Simulation summary

With VASP (PBEsol), we obtain for 10^19.7 cm⁻³ Al-doped 4H-SiC from growth at 1750 °C and anion share 0.8 a log10 of the holes per cm³ of 18.98, a log10 of the compensating charge per cm³ of 14.89 and a supersaturation of -0.464 eV.